Simulation summary

We ran PET-OMat-S (machine-learned potential) on the (100) surface plane of NaBeP in P4/nmm (13.1-Å-thick slab) and found that its surface energy is 0.54 J m-2. When the (112̄0) surface plane of Mg₃TiRh₄ in R3̄m (6.5-Å-thick slab) is calculated with r2SCAN, the surface energy is 1.84 J m-2. We ran HSE06 on the (010) surface plane of CdZn₄Te₅ in Cm (4.3-Å-thick slab) and found that its surface energy is 0.20 J m-2. We ran BEEF-vdW on the (112̄0) surface plane of Zr₄AuGaN₂ in P6̄m2 (8.1-Å-thick slab) (remark: doubtful: it includes the strain energy of another functional's geometry) and found that its surface energy is 1.72 J m-2. We ran HSE03 on the (0001) surface plane of Y₂Pt₆P in R3̄m (11.3-Å-thick slab) (remark: doubtful: it includes the strain energy of another functional's geometry) and found that its surface energy is 0.96 J m-2. We ran r2SCAN on the (001) surface of PbTe2 in Pnnm (4.7 Å film) and found that its surface energy is 0.15 J m-2. When the (100) surface plane of CaPdGa₂Ge in I4mm (8.2-Å-thick slab) is calculated with r2SCAN, the surface energy is 0.94 J m-2. When the (100) surface of PtNi3 in I4/mmm (9.0 Å film) is calculated with PBEsol, the surface energy is 2.54 J m-2. When the (100) surface plane of MnCo₃ in I4/mmm (6.9-Å-thick slab) is calculated with MEAM (force field), the surface energy is 1.96 J m-2. When the (11-20) surface of RbLaS2 in R-3m (6.4 Å film) is calculated with PBEsol, the surface energy is 0.71 J m-2. We ran PET-OMAD-S (machine-learned potential) on the (101) surface of Ag9Cu in P4/mmm (11.3 Å film) and found that its surface energy is 1.26 J m-2. We ran r2SCAN on the (100) surface plane of Bi₂Se₂Te in Immm (6.4-Å-thick slab) and found that its surface energy is 0.53 J m-2.